Calculated properties

We ran HSE06 hybrid DFT on L12 GaFe3 in Pm-3m (under uniaxial strain of +1.5% in the [111] direction) and found that its calculated band gap is 0.00 eV.
When Cr7V in P4/mmm is calculated with DFT (PBEsol), the density of states within about 0.2 eV of the Fermi level is 0.562 states/eV per atom, the shear modulus (Hill average) is 127.4 GPa, the Young's modulus (Hill average) is 330.7 GPa, the elastic constant C11 is 431.6 GPa, the elastic constant C12 is 237.3 GPa and the elastic constant C13 is 148.9 GPa.
When MnCoPtNi in Pmmm is calculated with PET-OMat-S (machine-learned potential), the volume is 12.5 Å³/atom.
We ran BLYP on GaInNAs in Pmm2 and found that its density of states within about 0.4 eV of the Fermi level is 0.073 states/eV per atom.
When GaAl3O4 in C2 ((001) in-plane biaxial strain of +2%, no out-of-plane cell relaxation) is calculated with r2SCAN meta-GGA (remark: doubtful), the hole mass (harmonic mean over directions) is 1.364 m_e.
When Cs6OSe2 in P-3m1 (under 0.5 GPa pressure) is calculated with rSCAN, the calculated band gap is 2.31 eV.
When Mn3FePt4 in P4/mmm is calculated with HSE06 hybrid DFT (remark: not the ground state), the net magnetic moment is 2.19 μB/atom.
When YNiSb in F-43m (+0.8% biaxial strain in the (001) plane) is calculated with r2SCAN meta-GGA, the density is 6.961 g/cm³, the mean distance to the nearest neighbour is 2.753 Å, the shortest distance from Ni to its first shell of neighbours is 2.753 Å, the longest distance from Ni to its first shell of neighbours is 2.753 Å and the strain normal to the (001) plane is -0.348 %.
When HgZnCd4Se6 in P1 is calculated with DFT (PBEsol), the formation energy is -0.51 eV/atom.
When RhCu6Pt in P-6m2 is calculated with r2SCAN meta-GGA, the density is 11.44 g/cm³, the mean distance to the nearest neighbour is 2.564 Å, the lattice constant a is 5.202 Å, the lattice constant c is 4.206 Å and the mean distance from the Cu site to its 12 nearest neighbours is 2.590 Å.
We ran r2SCAN meta-GGA on HfZrNi2Au in Cmmm (-1% biaxial strain in the (001) plane) and found that its calculated band gap is 0.00 eV.
When Pb2AgCuS2F2 in P-4m2 is calculated with r2SCAN meta-GGA, the hole mass (harmonic mean over directions) is 0.940 m_e.
We ran HSE06 hybrid DFT on PtKH3 in P63/mmc (remark: doubtful) and found that its density of states within about 0.2 eV of the Fermi level is 0.070 states/eV per atom.
We ran HSE06 hybrid DFT on Cu5Fe3 in P2/m and found that its calculated band gap is 0.00 eV.
When Cu3LiNa2C6 in R32 is calculated with HSE06 hybrid DFT, the density is 2.291 g/cm³, the mean distance to the nearest neighbour is 1.713 Å, the lattice constant a is 7.311 Å, the lattice constant c is 14.83 Å and the mean distance from the Cu site to its 2 nearest neighbours is 1.859 Å.
When BiTlLiK in R3m is calculated with PBEsol+D3(BJ) (remark: doubtful: it relaxed to a cell whose proportions differ from the given one's by over 8%), the lowest optical phonon at the zone centre (negative if imaginary) is 77.38 cm⁻¹.
We ran DFT (PBEsol) on KMoOsO6 in P312 (remark: doubtful: two programs disagree under PBEsol) and found that its largest spin moment on one atom is 0.858 μB.
When Pd2CoGe4 in C2/m is calculated with r2SCAN meta-GGA, the volume is 15.7 Å³/atom.
When MoRu2Ni in P4/mmm is calculated with HSE06 hybrid DFT, the formation energy is 0.01 eV/atom.
When Hf3B2N in P-3m1 (under uniaxial strain of +1.2% in the [0001] direction) is calculated with PET-OMat-S (machine-learned potential), the volume is 13.3 Å³/atom.
When AuRuSc2 in Pm-3m is calculated with PET-OMAD-S (machine-learned potential), the transverse speed of sound in a polycrystal is 2.278 km/s and the elastic Debye temperature is 294.5 K.
When Ti2Ni5 in R-3m is calculated with MACE-MPA-0 (machine-learned potential), the shear modulus (Hill average) is 42.32 GPa, the Young's modulus (Hill average) is 117.0 GPa, the elastic constant C11 is 246.9 GPa, the elastic constant C12 is 111.3 GPa, the elastic constant C13 is 110.6 GPa and the elastic constant C33 is 351.7 GPa.
When PtTe in P63/mmc is calculated with vdW-DF3-opt1, the density of states within about 0.2 eV of the Fermi level is 0.566 states/eV per atom and the mean Fermi velocity is 6.571 10⁵ m/s.
We ran SG4 on HfSn2S4Se2 in C2/m (remark: doubtful: it includes the strain energy of another functional's geometry) and found that its formation energy is -0.70 eV/atom.